C on Si's site near the interface of nitrided SiO2 on the polar faces of 4H-SiC, 3.2 Å into the 4H-SiC from interface 1, the Si face, (0001), of 4H-SiC against nitrided SiO2, at a site bonded to 4 C; HSE06 (remark: one site in one model; this method missed its lab check); isotropic C-13 hyperfine coupling of the atom with the most spin (charge state -1): 199.3 MHz